Simulation summary

formula & space group & case & theory & remark & result \\
\hline
BaSb2Se4 & P21/c & Eu on Sb's site, site 4e at 0.4 0.03 0.59, in the growth that favours it most & r2SCAN+rVV10 with HSE06 band edges & - & formation energy at the VBM for charge state +1 0.16 eV; formation energy at the VBM for charge state 0 0.04 eV \\
Sb2S3 & C2/m & Al on Sb's site, site 4i at 0.25 0 0.68, in the growth that favours it most & r2SCAN+rVV10 with HSE06 band edges & further charges may be stable & formation energy at the VBM for charge state 0 0.86 eV; formation energy at the VBM for charge state -1 2.55 eV; formation energy at the VBM for charge state -2 3.26 eV \\
Zn2AlO2N & Cmc21 & C on O's site, in equilibrium with the phases into which the crystal would decompose & r2SCAN with HSE06 band edges & further charges may be stable & formation energy at the VBM for charge state -2 10.53 eV \\
Cu2In2Se3S & C2, monoclinic & magnesium replacing indium, growth conditions giving the lowest defect formation energy & r2SCAN with HSE06 band edges & - & formation energy at the VBM for charge state 0 0.93 eV; formation energy at the VBM for charge state -1 0.96 eV \\